Simulation summary

compound	case	method	remark	energy above the polar Pca2_1 film [meV per formula unit]
polar orthorhombic HfO2 (space group 29) with cation-site Sr at 3.12% and compensating O vacancies on 1.56% of the O sublattice	Hf31SrO63 SQS supercell, one configuration, matched to the polar phase's (111) plane at 0% biaxial strain, own lowest-energy orientation	HSE06 on r2SCAN+rVV10 geometries	not checked against measurements	0.0